gas-phase dissociative electron attachment e⁻ + GeCl3(dmp) → GeCl2(dmp) + Cl⁻, dmp: 3-dimethylaminopropyl
functional: r²SCAN-D4//ωB97X-D3(BJ)
remark: not checked against measurements
0 K thermochemical threshold energy: 0.06 eV

non-crystalline SiO2, reaction Si-O + HCl → Si-Cl + H-O of one molecule with one Si-O bond, at one 1.62 Å bond picked for a low transition state, with the attacked Si bonded to 4 O, and the leaving O to 2 Si at an angle of 128° to the bond, at the transition state
functional: r²SCAN+rVV10
remark: a learned potential made the glass; the highest of 2 saddles; a higher saddle may lie on the way
Bader charge on the attacked Si atom: 3.17 e
Bader charge of the leaving oxygen: -1.49 e
Bader charge of the molecule-derived Cl: -0.73 e
Bader charge on the transferred H atom: 0.68 e

corundum (Al2O3), Ru interstitial, in its lowest form at each charge
functional: DD-r²SCAN
remark: not checked against measurements
relaxation volume (charge state +3, electron reservoir at the VBM): 18.6 Å^3
trace of the relaxation volume tensor for q = +3, E_F at the CBM: 42.7 Å^3

Σ19 (116)[1-10] STGB in fcc Al
functional: DFT (PBEsol)
remark: not checked against measurements; a lower structure may exist; the cut leaves faces that lie above the crystal's plain ones
work of separation into two free surfaces: 1.87 J/m2